{"formula": "Ga", "case": "film, in (010) orientation,, with a thickness of about 12 Å", "xc": "optPBE-vdW", "work function Φ [eV]": 4.43}
{"formula": "W2C", "sg": "P-31m, No. 162", "case": "(11-20) surface plane, 5.2 Å thick", "lab value": "W2C (phase not stated): work function 4.58 eV (Richardson value, A = 190 A/cm2K2, thermionic emission)", "xc": "HSE06 hybrid DFT", "work function Φ [eV]": 3.87}
{"formula": "ZrCu2In", "case": "(110) film, about 9 Å thick, with Ag for the outermost Cu", "xc": "DFT (PBEsol)", "work function Φ [eV]": 4.68}
{"formula": "W3Cr2", "sg": "P4/mmm, No. 123", "case": "(001) surface plane, 7.6 Å thick", "xc": "DFT (PBEsol)", "work function Φ [eV]": 4.46}
{"formula": "Ba2Pt2Al", "sg": "R-3m, No. 166", "case": "(10-11) surface plane, 15.0 Å thick", "xc": "DFT (PBEsol)", "remark": "doubtful: the cells may differ in a second way, such as a distortion that only some of them made, so their differences needn't come from the stated change", "work function Φ [eV]": 3.00}
{"formula": "V2CrCo", "sg": "P4/mmm", "case": "(110) surface, 6.1 Å film", "xc": "r2SCAN meta-GGA", "remark": "doubtful", "work function Φ [eV]": 4.70}
{"formula": "Mo2CoNi2Si4", "sg": "P-3m1, No. 164", "case": "(11-20) surface plane, 7.5 Å thick", "xc": "optPBE-vdW", "work function Φ [eV]": 4.60}
{"formula": "ordered Zr0.5Ti0.5Pd", "sg": "P4/mmm, No. 123", "case": "(110) surface plane, 8.7 Å thick", "xc": "HSE06 hybrid DFT", "work function Φ [eV]": 3.82}